Task: estimate the HSE06 result for Ag2MnSiS4 (I-42m).
Answer: electronic permittivity 5.39, refractive index 2.32, birefringence 0.076, reflectance below the gap 0.158 and electronic polarisability 24.3 Å³ per formula unit

Q: What does HSE06 + SOC give for n-type conduction in InSb2S4F (C2/m)?
A: The Seebeck coefficient at 900 K (doping 1e+18 per cm³) is -578 μV/K, the Seebeck coefficient at 900 K (doping 1e+19 per cm³) is -382 μV/K, the Seebeck coefficient at 900 K (doping 1e+20 per cm³) is -198 μV/K and the Seebeck coefficient at 900 K (doping 1e+21 per cm³) is -77 μV/K.

Q: What does r²SCAN give for the potassium aluminum oxide K3AlO3 (C2/m)?
A: The static dielectric constant is 7.8.

Q: What does r2SCAN+U give for the zinc cobalt oxide Zn2CoO4 (P4122) (at 600 K)?
A: The lattice thermal conductivity is 5.8 W/(m K), the isotopically pure lattice thermal conductivity is 5.9 W/(m K), the lattice thermal conductivity in 100 nm grains is 3.6 W/(m K), the lattice thermal diffusivity is 1.5 mm²/s, the isochoric heat capacity is 3.81 MJ/(m³ K) and the heat capacity weighted anharmonic linewidth percent of frequency is 3.7.

Q: What does r²SCAN give for BaSb2B2O7 (R32)?
A: The highest phonon frequency is 1048 cm-1, the highest longitudinal phonon frequency at gamma is 1048 cm-1, the mean phonon frequency is 451 cm-1, the Debye temperature of the mean phonon frequency is 865 K, the widest phonon gap is 92 cm-1 and the zero point energy is 83.9 meV/atom.

Q: What does r²SCAN give for the lithium niobium oxide Li3NbO4 (Pmn21) (at 600 K)?
A: The frequency below which heat is carried (50%) is 74 cm-1 and the frequency below which heat is carried (90%) is 268 cm-1.

Q: What does HSE06 + SOC give for electrons in YBiSn2O7 (Imma)?
A: The Seebeck coefficient at 600 K (doping 1e+18 per cm³) is -540 μV/K, the Seebeck coefficient at 600 K (doping 1e+19 per cm³) is -345 μV/K, the Seebeck coefficient at 600 K (doping 1e+20 per cm³) is -171 μV/K and the Seebeck coefficient at 600 K (doping 1e+21 per cm³) is -71 μV/K.

Task: estimate the HSE06 + SOC result for n-type conduction in tin sulfide Sn3S4 (C2/m).
Answer: highest power factor over relaxation time (300 K) 14 ×10¹⁰ W/(m K² s), highest power factor over relaxation time (600 K) 41 ×10¹⁰ W/(m K² s) and highest power factor over relaxation time (900 K) 65 ×10¹⁰ W/(m K² s)

Q: What does r²SCAN give for the gadolinium sulfide Gd2S3 (Pnma)?
A: The highest mode slope is 4.3 cm-1/GPa, the highest mode Gruneisen parameter is 1.05, the least Gruneisen parameter of modes from 50 cm-1 is 0.8 and the bulk modulus is 81 GPa.

Task: estimate the r²SCAN result for Ca4Al6CrO16 (I-4).
Answer: largest Pockels coefficient 1.17 pm/V, largest n3r 5.08 pm/V and largest n3r over the permittivity along the field 0.64 pm/V

Task: estimate the r²SCAN result for the sodium barium tantalum oxide NaBa3TaO6 (R-3c).
Answer: theoretical least direct gap with spin-orbit coupling 3.90 eV

Q: What does r2SCAN+rVV10 give for CsEr2Ag3Te5 (Cmcm) (at 300 K)?
A: The lattice thermal conductivity (a) is 0.92 W/(m K), the lattice thermal conductivity (b) is 0.56 W/(m K) and the lattice thermal conductivity (c) is 0.68 W/(m K).

Q: What does r²SCAN give for epsilon-Mg2(PO4)(OH)?
A: The volume is 10.4 Å³/atom.

Task: estimate the r2SCAN+rVV10 result for CuAu-type In0.5Ga0.5As.
Answer: volume 25.2 Å³/atom

Task: estimate the r²SCAN result for ZrGe (Pnma).
Answer: rms displacement along one axis at 0 K (Zr) 0.035 Å and rms displacement along one axis at 0 K (Ge) 0.038 Å

Task: estimate the r²SCAN result for Be2GeSiAs4 (I-4).
Answer: mean longitudinal polar phonon 43 meV